bond-breaking step CH$_{3}$CH$_{2}$I* → CH$_{2}$CH$_{2}$I* + H* on chlorine-precovered ruthenium (0001), 5.9 Cl nm⁻², 1.02 nm² cell by harmonic transition-state theory on RPBE//rev-vdW-DF2 (remark: the barrier may be too high, as the path starts above the reactants' lowest state) → log10 of the forward rate constant in s⁻¹ (200 °C) -4.5, log10 of the forward rate constant in s⁻¹ (300 °C) -1.6, log10 of the forward rate constant in s⁻¹ (400 °C) 0.4, log10 of the backward rate constant in s⁻¹ (300 °C, per site at unit coverages) 8.8
CH$_{3}$NC(CH$_{2}$)N* → CH$_{2}$CN* + CH$_{3}$N* on Al-terminated NiAl(100) by harmonic transition-state theory on rev-vdW-DF2 (remark: this method missed its lab check on barriers) → log10 of the forward rate constant in s⁻¹ (200 °C) 1.3, log10 of the forward rate constant in s⁻¹ (300 °C) 3.5, log10 of the forward rate constant in s⁻¹ (400 °C) 5.0, log10 of the backward rate constant in s⁻¹ (300 °C, per site at unit coverages) 4.8
reaction RhF6* → RhF5* + F* on Si-terminated MnP-type RhSi(011) (axes b < a < c) precovered with 3.8 N(CH3)2 per nm², 1.58 nm² cell by harmonic transition-state theory on rev-vdW-DF2 (remark: this method missed its lab check on clean surfaces' barriers; the layer rearranges into a higher form than its reference, and a lower one may exist; may be too fast, as any rise to the separated fragments isn't counted) → log10 of the forward rate constant in s⁻¹ (200 °C) 10.2, log10 of the forward rate constant in s⁻¹ (300 °C) 10.7, log10 of the forward rate constant in s⁻¹ (400 °C) 11.0
reaction NiH(tmeda)Cl* → Ni(tmeda)Cl* + H* on Ni(111), tmeda: tetramethylethylenediamine by harmonic transition-state theory on rev-vdW-DF2 (remark: this method missed its lab check on barriers) → log10 of the forward rate constant in s⁻¹ (200 °C) 9.9, log10 of the forward rate constant in s⁻¹ (300 °C) 10.4, log10 of the forward rate constant in s⁻¹ (400 °C) 10.8, log10 of the backward rate constant in s⁻¹ (300 °C, per site at unit coverages) 11.2
Mo(C$_{6}$H$_{6}$)(CO)$_{3}$* → Mo(C$_{6}$H$_{6}$)(CO)$_{2}$* + CO* on NH/Mo(110) (NH precoverage = 9.1 nm⁻²), 1.75 nm² cell by harmonic transition-state theory on optB88-vdW//rev-vdW-DF2 (remark: the same calculation in rev-vdW-DF2 missed its lab check on clean surfaces' barriers; the layer rearranges into a lower form than its reference; the barrier may be too high, as the path starts above the reactants' lowest state; counts from the reactant's rearranged layer; the top may be too high, as its layer is in a higher form than the reactant's; may be too fast, as any rise to the separated fragments isn't counted) → log10 of the forward rate constant in s⁻¹ (200 °C) -0.3, log10 of the forward rate constant in s⁻¹ (300 °C) 2.0, log10 of the forward rate constant in s⁻¹ (400 °C) 3.6
AlH$_{2}$I* → AlHI* + H* on the Al-terminated Ni$_{2}$Al$_{3}$(10$\bar{1}$1) surface by harmonic transition-state theory on optB88-vdW//rev-vdW-DF2 (remark: the same calculation in rev-vdW-DF2 missed its lab check on barriers) → log10 of the forward rate constant in s⁻¹ (200 °C) 7.1, log10 of the forward rate constant in s⁻¹ (300 °C) 8.1, log10 of the forward rate constant in s⁻¹ (400 °C) 8.8, log10 of the backward rate constant in s⁻¹ (300 °C, per site at unit coverages) 9.0, log10 of the reaction probability per collision from the gas (300 °C) 0.0
the reaction AlH(CH3)2* → AlH(CH3)* + CH3* on Al-terminated RuAl(100) precovered with 13.0 F per nm², 1.07 nm² cell by harmonic transition-state theory on optB88-vdW//rev-vdW-DF2 (remark: the same calculation in rev-vdW-DF2 missed its lab check on clean surfaces' barriers; the surface itself rearranges; the barrier may be too high, as the path starts above the reactants' lowest state; the saddle has no imaginary mode on a rigid slab; the layer rearranges into a higher form than its reference, and a lower one may exist; the saddle is mainly another motion than the bond's breaking) → log10 of the forward rate constant in s⁻¹ (200 °C) -2.6, log10 of the forward rate constant in s⁻¹ (300 °C) -0.3, log10 of the forward rate constant in s⁻¹ (400 °C) 1.4
the reaction SiF3* → SiF2* + F* on Mo/Si-terminated tetragonal MoSi2(110) by harmonic transition-state theory on r²SCAN+rVV10//rev-vdW-DF2 (remark: the same calculation in rev-vdW-DF2 missed its lab check on barriers) → log10 of the forward rate constant in s⁻¹ (200 °C) 4.5, log10 of the forward rate constant in s⁻¹ (300 °C) 6.0, log10 of the forward rate constant in s⁻¹ (400 °C) 7.0, log10 of the backward rate constant in s⁻¹ (300 °C, per site at unit coverages) 11.9
conversion of the ring species cyclo[CH$_{2}$CH$_{2}$CH$_{2}$CH$_{2}$CH$_{2}$]* to cyclo[CH$_{2}$CH$_{2}$CH$_{2}$CH$_{2}$CH]* with release of H* onto Si/Ti-terminated Ti$_{5}$Si$_{3}$(0001) by harmonic transition-state theory on optB88-vdW//rev-vdW-DF2 (remark: the same calculation in rev-vdW-DF2 missed its lab check on barriers; the program warned about an electronic state) → log10 of the forward rate constant in s⁻¹ (200 °C) 11.3, log10 of the forward rate constant in s⁻¹ (300 °C) 11.5, log10 of the forward rate constant in s⁻¹ (400 °C) 11.8, log10 of the backward rate constant in s⁻¹ (300 °C, per site at unit coverages) -5.5, log10 of the reaction probability per collision from the gas (300 °C) -0.5
the reaction Ir(MeCp)(cod)* → Ir(cyclo[CCH2CH2CHCHCH2CH2CH])(MeCp)* + H* on Ir(211) precovered with 7.7 O per nm², 1.82 nm² cell, cod: 1,5-cyclooctadiene by harmonic transition-state theory on RPBE//rev-vdW-DF2 (remark: an adsorbed state may be short-lived; may be too fast, as any rise to the separated fragments isn't counted) → log10 of the forward rate constant in s⁻¹ (200 °C) -42.0, log10 of the forward rate constant in s⁻¹ (300 °C) -33.0, log10 of the forward rate constant in s⁻¹ (400 °C) -26.7
reaction NiCl2* + SiH3* → NiCl* + SiH3Cl* on Ni/Si-terminated NiSi(010) (axes b < a < c) by harmonic transition-state theory on rev-vdW-DF2 (remark: this method missed its lab check on barriers; a pose with a barely broken bond is lower) → log10 of the forward rate constant in s⁻¹ (200 °C, per site at unit coverages) 8.1, log10 of the forward rate constant in s⁻¹ (300 °C, per site at unit coverages) 8.7, log10 of the forward rate constant in s⁻¹ (400 °C, per site at unit coverages) 9.2
reaction Sc(Me-amd)Cp2* → Sc(Me-amd)(Cp)* + (Cp)* on Sc/Si-terminated ScSi(010) (axes c < a < b), Me-amd: N,N'-dimethylacetamidinate by harmonic transition-state theory on rev-vdW-DF2 (remark: this method missed its lab check on barriers; an adsorbate's ring lies on the surface, and has nearly left its metal) → log10 of the forward rate constant in s⁻¹ (200 °C) 12.4, log10 of the forward rate constant in s⁻¹ (300 °C) 12.6, log10 of the forward rate constant in s⁻¹ (400 °C) 12.7
the reaction CHCHCC* → C2H2* + C2* on Co/Si-terminated CoSi2(110) by harmonic transition-state theory on optB88-vdW//rev-vdW-DF2 (remark: the same calculation in rev-vdW-DF2 missed its lab check on barriers) → log10 of the forward rate constant in s⁻¹ (200 °C) 1.9, log10 of the forward rate constant in s⁻¹ (300 °C) 3.9, log10 of the forward rate constant in s⁻¹ (400 °C) 5.3, log10 of the backward rate constant in s⁻¹ (300 °C, per site at unit coverages) 4.7
the reaction (MeCp)* → cyclo[C(CH2)CHCHCHCH]* + H* on Al-terminated D023-ZrAl3(110) by harmonic transition-state theory on optB88-vdW//rev-vdW-DF2 (remark: the same calculation in rev-vdW-DF2 missed its lab check on barriers) → log10 of the forward rate constant in s⁻¹ (200 °C) 0.2, log10 of the forward rate constant in s⁻¹ (300 °C) 2.3, log10 of the forward rate constant in s⁻¹ (400 °C) 3.7, log10 of the backward rate constant in s⁻¹ (300 °C, per site at unit coverages) 4.4
the reaction Si3H8* → SiH3SiH2SiH2* + H* on Si-terminated NbSi2(10-12) precovered with 13.7 Si per nm², 1.53 nm² cell by harmonic transition-state theory on optB88-vdW//rev-vdW-DF2 (remark: the same calculation in rev-vdW-DF2 missed its lab check on clean surfaces' barriers; the layer has a lower arrangement that the search missed) → log10 of the forward rate constant in s⁻¹ (200 °C) 4.2, log10 of the forward rate constant in s⁻¹ (300 °C) 5.5, log10 of the forward rate constant in s⁻¹ (400 °C) 6.4, log10 of the backward rate constant in s⁻¹ (300 °C, per site at unit coverages) -2.0, log10 of the reaction probability per collision from the gas (300 °C) -4.9
the reaction Al(CH3CH(CH2)CH3)2I* → Al(CH3CH(CH2)CH3)I* + CH3CH(CH2)CH3* on Al/Cu-terminated θ-CuAl2(101) by harmonic transition-state theory on RPBE//rev-vdW-DF2 → log10 of the forward rate constant in s⁻¹ (200 °C) 7.0, log10 of the forward rate constant in s⁻¹ (300 °C) 8.0, log10 of the forward rate constant in s⁻¹ (400 °C) 8.6, log10 of the backward rate constant in s⁻¹ (300 °C, per site at unit coverages) 5.2, log10 of the reaction probability per collision from the gas (300 °C) -9.1